* Sc<sub>3</sub>Ag<sub>3</sub>Te<sub>2</sub>Se<sub>4</sub> [C2/m], strained +2.25% in shear between [001] and [010]: r²SCAN calculated direct band gap 1.219 eV
* Sr<sub>12</sub>Si<sub>3</sub>GeO<sub>4</sub> [Pm], uniaxial strain ∥ [001]: +3%: r²SCAN calculated direct band gap 0.690 eV
* C12O12Ru4S4 [I-43m], at 1.5 GPa: DD-r2SCANH calculated direct band gap 4.656 eV
* LuCuO3 [Pbcm], +1.5% shear strain between [010] and [001]: HSE calculated direct band gap 2.614 eV, median optical excitation energy 4.868 eV
* LuCl3 [P63/m]: optB88-vdW calculated direct band gap 3.718 eV
* Pb<sub>2</sub>ZnWO<sub>6</sub> [I4/m], pressure: 3 GPa: HSE calculated direct band gap 3.633 eV
* wurtzite-stannite Cu2HgGeS4 [Pmn21], +2.25% biaxial strain in the (010) plane: HSE calculated direct band gap 1.146 eV, energy relative to the unstrained structure 7.664 meV per atom, avg. in-plane stress (+ = tension) 2.785 GPa; vs measured: unstrained Cu2HgGeS4 (high-temperature orthorhombic, Pmn21): band gap = 1.6 eV
* Al5PSb4 [R3m], +0.5% biaxial strain in the (0001) plane: HSE12 calculated direct band gap 1.144 eV
* BiInO3 [Pna21], +2.25% biaxial strain in the (100) plane: HSE calculated direct band gap 4.341 eV, median optical excitation energy 7.322 eV
* Cu<sub>2</sub>InAlSSe<sub>3</sub> [P1]: PBE0 calculated direct band gap 2.285 eV, median optical excitation energy 6.774 eV
* NaZnAs [P6<sub>3</sub>/mmc]: HSE calculated direct band gap 1.231 eV, reciprocal of the direction-averaged inverse hole effective mass 0.164 m₀
* KH<sub>3</sub>NBr [P2<sub>1</sub>]: HSE calculated direct band gap 5.410 eV